First-principles data

Within SevenNet-l3i5 (machine-learned potential), Sc3Hf2TaRu6 (Cmmm, No. 65) is found to have a bulk modulus of 191 GPa.
AuNi2InSn4 (P-3m1) was studied in MACE-MPA-0 (machine-learned potential), where its bulk modulus equals 75 GPa.
Within MACE-MPA-0 (machine-learned potential), PtCo2Ge2 (P4/mbm) is found to have a bulk modulus of 168 GPa.
Within DFT (PBEsol), Rh2Sn3Pb (Fmm2) is found to have a bulk modulus of 118 GPa.
Within MACE-MPA-0 (machine-learned potential), V5Mo (P-3m1, No. 164) is found to have a bulk modulus of 199 GPa.
Within DFT (PBEsol), Ni2CuIn2 (P3m1, No. 156) is found to have a bulk modulus of 123 GPa.
Within SevenNet-0 (machine-learned potential), PbHfSe3 (Pm-3m, No. 221) is found to have a bulk modulus of 75 GPa.
Cs2TlAlCl6 (P4/mmm, No. 123) was studied in PET-OMAD-S (machine-learned potential), where its bulk modulus equals 20 GPa.
W2Ag (Fmmm, No. 69) was studied in EAM (force field), where its bulk modulus equals 203 GPa.
La12Sn3Al (P4/mmm, No. 123) was studied in hybrid DFT (HSE06), where its bulk modulus equals 42 GPa.
CuGaSTe (Cc, No. 9) was studied in DFT (PBEsol), where its bulk modulus equals 69 GPa.
CaGeAs2O8 (C2/m, No. 12) was studied in SevenNet-l3i5 (machine-learned potential), where its bulk modulus equals 61 GPa.
Within PET-OMat-S (machine-learned potential), Fe5PtZnNi3 (P4mm, No. 99) is found to have a bulk modulus of 152 GPa.
Within PET-OMat-S (machine-learned potential), BaSrZnLaTe4 (P2/m, No. 10) is found to have a bulk modulus of 30 GPa.
Within PET-OMat-S (machine-learned potential), Ta7TiAu4 (I4mm, No. 107) is found to have a bulk modulus of 181 GPa.
Y3Au2Cu3 (P-62m, No. 189) was studied in PET-OMat-S (machine-learned potential), where its bulk modulus equals 79 GPa.